Computed values

When RbScGeTe3 (P21/m) is calculated with r2SCAN + SOC, the valence-band spin splitting is 0.00 meV, the linear spin-splitting coefficient for holes is 0.00 eV Å, the spin-splitting energy ΔE (CB) is 0.00 meV and the k-linear conduction-band spin-splitting coefficient is 0.00 eV Å.